antipolar orthorhombic (Pbca) HfO2 doped with 12.5 cat.% Ti, clamped to the polar phase's (111) plane at +2% biaxial strain, in its own lowest orientation, one quasi-random Hf28Ti4O64 cell; r2SCAN+rVV10; Ti effective coordination number: 6.3; average bond length lav of Ti: 2.052 Å; Hf effective coordination number: 6.8; average bond length lav of Hf: 2.144 Å; O effective coordination number: 3.4; average bond length lav of O: 2.129 Å
Ca/Ti co-doped rocksalt Al0.67Sc0.33N with 8.33% Ca and 8.33% Ti on the cation sites, stress-free, one quasi-random Al24Sc16Ti4Ca4N48 cell; r2SCAN+rVV10; Ti effective coordination number: 5.7; average bond length lav of Ti: 2.080 Å; N effective coordination number: 5.4; average bond length lav of N: 2.115 Å
Ti-doped tetragonal Hf0.5Zr0.5O2 (P42/nmc) with 12.5% of the cation sites substituted, clamped to the polar phase's (111) plane at +2% biaxial strain, in its own lowest orientation, one quasi-random Hf14Zr14Ti4O64 cell; r2SCAN+rVV10 (remark: the tetragonal cell is distorted, and is tetragonal only on average); Ti effective coordination number: 5.0; average bond length lav of Ti: 1.927 Å; Hf effective coordination number: 6.1; average bond length lav of Hf: 2.108 Å; Zr effective coordination number: 6.4; average bond length lav of Zr: 2.137 Å
(In, F) co-substituted perovskite BaTiO3 (1 In on Ti sites and 1 F on O sites per 8 formula units), lowest arrangement found, stress-free, space group P1; r2SCAN+rVV10 (remark: not checked against measurements); effective coordination number (ECoN) of Ti: 4.9; largest deviation of Ti from its ideal lattice site: 0.22 Å; mean distance between indium and its coordinating neighbours: 2.151 Å; shortest bond distance involving indium: 2.134 Å; effective coordination number (ECoN) of In: 6; largest deviation of In from its ideal lattice site: 0.04 Å